At the r2SCAN level, a Se interstitial defect in ordered Hf0.8Ti0.2N (R-3m) shows a volume that one added Se atom takes up of 29.6 Å³ and a change of the cell's net moment with one Se atom added of 0.00 μB.

According to r2SCAN, a Se interstitial defect in perovskite SrBiO3 has a volume that one added Se atom takes up of 49.5 Å³ and a change of the cell's net moment with one Se atom added of 0.00 μB.

At the r2SCAN level, interstitial Se in Ni5B2 (C2/c) shows a volume that one added Se atom takes up of 19.2 Å³ and a change of the cell's net moment with one Se atom added of 0.00 μB.

At the r2SCAN+rVV10 level, a Se interstitial defect in Ge2SbTe4 (C2/m) shows a volume that one added Se atom takes up of 67.6 Å³ and a change of the cell's net moment with one Se atom added of 0.00 μB.